Crystal  Space group  Case  Method  Remark  Electron effective mass [electron masses]
pyrite-type platinum diphosphide  Pa-3  (001) plane strained biaxially by +3%  r2SCAN  -  0.20
monoclinic SnWO5  Cc  under 2 GPa pressure  MS2  -  1.32
ScAlN2  R-3m  +2% biaxial strain in the (11-20) plane  TPSS  doubtful  0.38
Cd2Zn2S3Se  P3m1  -  GLLB-SC  -  0.16
orthorhombic PbAl2TiO6  Imm2  -  PBE  doubtful  2.57
rhombohedral CSn3O8  R3m  with the lattice vectors of CTi3O8  PBEsol  -  0.49
Ga3AlP4  Cm  -  r²SCAN+D3(BJ)  doubtful  0.33
monoclinic In2GaAlS5O  Cm  uniaxially strained by -3.6% along [010], zero transverse strain  r2SCAN  -  0.21
rhombohedral CdPbTe2  R3m  -  RPBE  -  0.45
MoSSe  P-6m2  -2.25% biaxial strain in the (0001) plane, other dimensions held  GFN1-xTB (tight binding)  doubtful: it relaxed to a cell whose proportions differ from the given one's by over 8%  0.87
hexagonal BaScBO3F2  P-62c  -  r2SCAN  -  2.04
Mg3CdO4  Pm-3m  -  PBEsol  -  0.25